Calculated properties

Q: What does r²SCAN with semicore states give for a Zn atom (bonded to 5 O at 1.98 to 2.33 Å) in melt-quenched amorphous InGaZnO4 (quench rate 270 K/ps) (no defects, quench #6) (remark: such values missed their lab check; a learned potential made the glass)?
A: The ⁶⁷Zn quadrupole coupling C_Q (eQV_zz/h) is 35.0 MHz.

Q: What does optB88-vdW//rev-vdW-DF2 give for H atom transfer from adsorbed CHNH2 to the Al-terminated Al3Ta(110) surface, leaving CNH2* (remark: not checked against measurements)?
A: The surface reaction energy ΔE, each adsorbate in its own cell is 0.78 eV.

Q: What does r²SCAN+rVV10 give for the reaction SiH2* → SiH* + H* (decomposition of an adsorbed fragment; the group's H moves to a surface Si atom that is bonded to its site) bridging neighbouring atoms of two dimers in one row (Si and Si) on otherwise clean silicon(001)-2×1 with one carbon atom in the nearest like top site not bonded to the site (in-plane supercell area 2.36 nm²) (remark: this method missed its lab check on barriers; a state with two lone dangling bonds may have a lower, spin-polarized form)?
A: The activation barrier is 0.95 eV and the reverse activation barrier Ea(rev) is 0.93 eV.

Q: What does r²SCAN+rVV10 give for cubic zinc-blende GaN with 8.33% of the cations substituted by Sr and 8.33% by Ti (fully relaxed Ga40Sr4Ti4N48 supercell, one special quasi-random structure) (remark: not checked against measurements)?
A: The unit-cell parameter a is 4.580 angstrom.

Task: estimate the r2SCAN result for Sn substituting for Ga, with H added, near the a-HfO2/a-InGa3Zn2O8 interface (in the amorphous InGa3Zn2O8, 2.6 Å away from interface 1) (remark: one site in one model; this method missed its lab check).
Answer: bond length O-H (q = +2) 0.975 angstrom, harmonic-approximation O-H stretch wavenumber ν̃ at q = +2 3572 cm^-1, anharmonic O-H stretch wavenumber, charge state +2 3368 cm^-1, harmonic O–deuterium stretch wavenumber, q = +2 2601 cm^-1 and anharmonic O–D stretching-mode wavenumber (q = +2) 2492 cm^-1

Task: estimate the RPBE on r²SCAN geometries result for one impact of a neutral 35 eV Ar atom on bare monoclinic HfO2(-111) (incident along the normal, aimed at a point 0.1 Å from the highest atom, which is O, on a line that passes 0.10 Å from O at the top and 1.82 Å from Hf 0.9 Å below the top, slab at 0 K, at the moment of the greatest force on the projectile) (remark: not checked against measurements; one trajectory, not a mean).
Answer: system potential energy measured from that of the unperturbed target and the free projectile 15.28 eV

Q: What does r²SCAN+rVV10 give for a lone niobium adatom on the graphene surface (remark: this method missed its lab check on metal adatoms; functionals disagree on its spin)?
A: The adsorption energy referenced to the isolated gas-phase atom (negative if bound) is -1.301 eV.

Q: What does r²SCAN+rVV10 give for the reaction RuO4 → RuO3* + O* at a full inhibitor layer of hexafluoroacetylacetone (enol) (bound by Hhfac → C5HO2F6* + ½ H2; 2.5 per nm²) on clean Ru(0001) surface (in-plane cell area 1.57 nm²) (remark: not checked against measurements; from a constrained structure, not a true saddle; the top may be a constrained point on the way into the layer)?
A: The transition-state energy referenced to the reactants at infinite separation is 0.19 eV and the change in transition-state energy on inhibition, inhibited minus uninhibited, most favourable site on each surface is 5.45 eV.

Task: estimate the BEEF-vdW on rescaled rev-vdW-DF2 geometries result for a single nickel atom substituted into the palladium lattice 1.9 Å beneath the (100) face (remark: the same calculation in rev-vdW-DF2 missed its lab check on pure metals; reference state: magnetic, but relaxed without spin).
Answer: energy of segregation from the corresponding site 3.9 Å deep to this site (negative if favorable) 0.06 eV

Q: What does HSE06 give for N substituting for O, with H added, near the a-HfO2/a-InGaZn4O7 interface (in the amorphous InGaZn4O7, 0.5 Å away from interface 1) (remark: one site in one model; a metastable level; the passivant doesn't stay bonded at the defect; its depth differs with its charge; this method missed its lab check)?
A: The Et − Ev (+1/0), a-InGaZn4O7 is 1.30 eV.

Task: estimate the a collision-limit estimate on CCSD(T)//PBE0-D3(BJ) result for the gas-phase reaction YCp2(iPr) → YCp2 + iPr (remark: not checked against measurements; the program warned about an electronic state).
Answer: log10 of an upper bound on the high-pressure rate constant in s⁻¹ at 200 °C -8.9, log10 of an upper bound on the high-pressure rate constant in s⁻¹ at 300 °C -3.8 and log10 of an upper bound on the high-pressure rate constant in s⁻¹ at 400 °C -0.3

Task: estimate the transition-state theory on optB88-vdW//r²SCAN+rVV10 result for the reaction Si(nPr)(OMe)3 → Si(nPr)(OMe)2* + OMe* (Si(nPr)(OMe)3 = trimethoxy(propyl)silane) on clean Mo(110) surface (lateral cell area 1.12 nm², under 10 Pa of gas) (remark: r2SCAN+rVV10 missed its lab check on sticking probabilities; a lower path may exist; the adsorbed molecule has a nearly broken bond).
Answer: log10(net TOF / s⁻¹) at 150 °C, without competing reactions 4.3, log10(net TOF / s⁻¹) at 250 °C, without competing reactions 4.3, log10(net TOF / s⁻¹) at 350 °C, without competing reactions 4.2 and log10(net TOF / s⁻¹) at 450 °C, without competing reactions 2.8

Task: estimate the rev-vdW-DF2 result for the (1 1 0) facet of CoSi (space group P2_13) (outer planes as cut: Si/Si/CoSi/Co at depths of 0.0/0.4/1.0/1.6 Å) (remark: not checked against measurements).
Answer: surface energy γ (at mid-range chemical potentials) 2.37 J/m2, surface energy γ (Si-poor limit) 2.61 J/m2 and surface energy γ (Si-rich limit) 2.12 J/m2

Task: estimate the LDA on r²SCAN+rVV10 geometries result for a short-circuited Al(001)/BaTiO3(001)/Al(001) capacitor with a tetragonal P4mm film (17 cation planes thick, ending in TiO2, fcc Al strained to fit the film, abrupt single-domain model) (remark: the same calculation in r2SCAN+rVV10 missed its lab check; carriers spilled into the film in r2SCAN+rVV10, so barriers and fields reflect a pinned band edge, not the interface; includes any change in the interface's bonding).
Answer: n-type Schottky barrier for P away from the electrode relative to P toward it -0.02 eV

Task: estimate the optB88-vdW//rev-vdW-DF2 result for PtF4 adsorbate on PtSi(011) with Si termination, indexed with axes b < a < c (remark: the same calculation in rev-vdW-DF2 missed its lab check on binding energies).
Answer: free energy of adsorption with harmonic vibrational contributions at 200 °C and 10 Pa -4.34 eV, free energy of adsorption with harmonic vibrational contributions at 300 °C and 10 Pa -4.08 eV and free energy of adsorption with harmonic vibrational contributions at 400 °C and 10 Pa -3.83 eV

Task: estimate the transition-state theory on rev-vdW-DF2//r²SCAN+rVV10 result for the reaction PhCOOH → C7H5O2* + H* (by O-H scission; PhCOOH = benzoic acid) on clean W(110) surface (lateral cell area 1.13 nm², under 10 Pa of gas) (remark: this method missed its lab check on sticking probabilities).
Answer: log10(net TOF / s⁻¹) at 150 °C, without competing reactions 4.4, log10(net TOF / s⁻¹) at 250 °C, without competing reactions 4.3, log10(net TOF / s⁻¹) at 350 °C, without competing reactions 4.3 and log10(net TOF / s⁻¹) at 450 °C, without competing reactions 4.2

Task: estimate the r2SCAN result for wurtzite AlN co-doped with Li (16.7% of cation sites) and Ta (16.7% of cation sites) (fully relaxed Al32Li8Ta8N48 supercell, one special quasi-random structure).
Answer: c-axis longitudinal speed of sound under open-circuit conditions 6.91 km s⁻¹

Task: estimate the LC-ωPBE-D3(BJ)/SMD//B3LYP-D4 result for the aqueous cleavage of the In-O bond of [In(OH)3-OSi(OH)3]⁻ (a cluster model of a silicate of In) by HF with H3O⁺ (3 additional explicit water molecules, 1 M preassociated etchant, incoming ligand binds to the metal first) (remark: this method missed its lab check; the change with temperature is unreliable; the metal has fewer neighbors than in many solids, so may react far more easily than its film; the metal may hold too few waters; ωB97M-V's barriers on metals are below measured ones; forms with a further bridge, which can be much lower, were left out).
Answer: log10 of the per-bond transition state theory rate in s⁻¹ at 80 °C with 1 M preformed etchant complex 8.0

Task: estimate the ωB97X-D3(BJ) result for the post-reaction complex of the ligand exchange TaBr5 + Al(CH3)3 → Ta(CH3)Br4 + Al(CH3)2Br in the gas phase (singlet spin state).
Answer: Al–Br distance (bond formed in the reaction) 2.44 angstrom and Mayer bond order (MBO) of the Al–Br bond created during the reaction 0.61

Q: What does TASK give for a Si vacancy near the interface of nitrided SiO2 on 4H-SiC(11-20) (2.2 Å into the 4H-SiC from interface 1) (remark: one site in one model; a nearby site is lower; a lower state of another sort isn't counted; the same calculation in HSE06 missed its lab check)?
A: The thermodynamic charge-state transition energy (-2/-3) measured from the valence band top of 4H-SiC is 2.59 eV.

Task: estimate the r²SCAN on HSE06 geometries result for a pair made of a Ga monovacancy and a Sn-for-Ga substitution in wurtzite GaN (space group P6_3mc) (charge -1, spin 1/2, about C1 symmetry, nucleus: Ga with 4 N at 1.95 Å, 3.48 Å from the atom with the most spin) (remark: the isotropic part lacks core polarization; in a test radical the isotropic part was over 25% off the all-electron value).
Answer: isotropic hf interaction constant a of ⁶⁹Ga -8.74 MHz and anisotropic part (A∥ − a_iso)/2 of the ⁶⁹Ga hyperfine interaction 0.49 MHz

Q: What does LDA give for polar orthorhombic (Pca21) ZrO2 with Y on 6.25% of the cation sites and compensating vacancies on 1.56% of the O sites (biaxially strained (-1%) (001) film, single Zr30Y2O63 SQS, coherent polarization reversal through the tetragonal structure) (remark: the same calculation in r2SCAN+rVV10 missed its lab check; real films switch at far lower fields)?
A: The theoretical intrinsic coercivity from the steepest slope of the polarization-reversal path, forward is 7.9 MV/cm and the homogeneous-switching coercive field from the path's steepest slope, backward is 7.5 MV/cm.

Task: estimate the ωB97M-V//ωB97X-D3(BJ) result for the gas-phase dissociative electron attachment e⁻ + RhMe(CO) → Rh(CO) + CH3⁻ (remark: not checked against measurements).
Answer: reaction threshold energy from thermochemistry at 0 K 2.07 eV

Q: What does HSE06-D3(BJ)//r²SCAN+rVV10 give for the etch step (*Si)3Si• + SF6(g) → (*Si)3SiF + SF5(g) (the dangling bond taking F from SF6) on Si(111) covered by 1 ML F (one per top Si atom) (1.15 nm² slab cell) (remark: this method missed its lab check on barriers; semilocal DFT tends to lower or remove radicals' barriers)?
A: The energy barrier from the adsorbed state is 0.63 eV, the energy of the TS referenced to the separated reactants is 0.44 eV, the reverse barrier height referenced to the adsorbed products is 1.83 eV and the overall barrier height with desorption, max(Ej − Ei) for state j after state i is 0.63 eV.

Q: What does transition-state theory on optB88-vdW//r²SCAN+rVV10 give for the reaction MoOF4 → MoOF3* + F* at a full inhibitor layer of acetylacetone (enol) (bound by Hacac + NH2* → C5H7O2* + NH3; 3.4 per nm²), less one molecule per cell, on amorphous Si3N4 with 4.3×10¹⁴ cm⁻² NH2 and 4.3×10¹⁴ cm⁻² NH (lateral cell area 1.16 nm², under 10 Pa of gas) (remark: not checked against measurements; an unconfirmed saddle; its edge-sharing tetrahedra may be unusually reactive; one patch of a glass that a learned potential made; other bonds change too; the slab has a lower form; with estimated vibrations)?
A: The log10(net TOF / s⁻¹) at 250 °C, without competing reactions is -9.9, the log10(net TOF / s⁻¹) at 400 °C, without competing reactions is -8.2 and the log10(net TOF / s⁻¹) at 550 °C, without competing reactions is -7.1.

Task: estimate the ωB97M-V/SMD//B3LYP-D4 result for the second intermediate in the aqueous cleavage of the Si-O bond of Si(OH)3-OAl(OH)3⁻ (a cluster model of a silicate of Al) by HF (3 further explicit waters, etchant at 1 mol/L, associative path; at this point: adduct).
Answer: WBI of the Si–O bond to the leaving group 0.43, IAO-derived charge of the silicon center 1.92 e, IAO charge on the leaving O -0.88 e and Wiberg bond index (WBI) for the new Si-F bond 0.49

Task: estimate the r²SCAN-D4//ωB97X-D3(BJ) result for the gas-phase ligand exchange Cu(acac)2 + SiH3N(CH3)2 → Cu(N(CH3)2)(acac) + SiH3OC(CH3)(CHC(CH3)(O)) (acac: acetylacetonate) (remark: not checked against measurements; the saddle lies below the separated products).
Answer: ΔH‡ (298 K, doublet path, vs. separated reactants) 62.0 kJ mol⁻¹

Task: estimate the r2SCAN result for silicon-doped o-HfO2 (Pbcn), dopant content 6.25% of cation sites (epitaxially strained to the (001) plane of the polar phase at -1% biaxial strain, in its own lowest-energy orientation, single Hf30Si2O64 SQS) (remark: not checked against measurements).
Answer: film energy relative to the polar orthorhombic phase (Pca2_1) film 7.4 meV per formula unit

Task: estimate the PBEsol ΔSCF on HSE06 geometries result for an O atom (bonded to 1 H at 1.04 Å and 2 Si at 1.73 Å; bonded to the added H; 4.2 Å into the amorphous SiO2 from the interface) at interstitial H (charge +1; 4.7 Å into the amorphous SiO2 from the interface) in a stack of SiO2 on Si(001) under 1.5% biaxial tension (remark: atoms' shifts narrowly missed their lab check; one small model of the interface).
Answer: O 1s BE shift (reference: mean peak position inside the amorphous SiO2, defect absent) 2.72 eV, O 1s core-level shift in the initial-state approximation, relative to the average for atoms inside the amorphous SiO2 in the absence of the defect 2.88 eV and final-state shift ΔEFS(O 1s) vs. the mean line inside a-SiO2 without the defect -0.16 eV

Task: estimate the RPBE-D3//r²SCAN+rVV10 result for PhSH adsorbed on hydroxylated anatase TiO2(001), with 4.7 terminal OH per nm² (coverage 0.78 per nm², intact) (remark: not checked against measurements; the real surface's reconstruction is left out).
Answer: E_ads (negative for stable adsorption) -0.83 eV

Task: estimate the HSE06 result for an Al-for-Ge substitution in α-quartz GeO2 (atoms exchanged with reservoirs of the pure elements) (remark: not converged with the cell's size; not checked against measurements).
Answer: energy of formation for net charge +3 with the electron chemical potential at the VBM -4.78 eV

Task: estimate the rev-vdW-DF2//r²SCAN+rVV10 result for the reaction Ru(tmm)(CO)3 → Ru(tmm)(CO)2* + CO* (Ru(tmm)(CO)3 = tricarbonyl(trimethylenemethane)ruthenium) at a full inhibitor layer of CF3COOH (bound by CF3COOH → C2O2F3* + ½ H2; 5.6 per nm²), less one molecule per cell, on TiN (100), bare (in-plane cell area 1.78 nm²) (remark: not checked against measurements; from a constrained structure, not a true saddle; its electronic state is in doubt).
Answer: reaction barrier from the adsorbed state 1.40 eV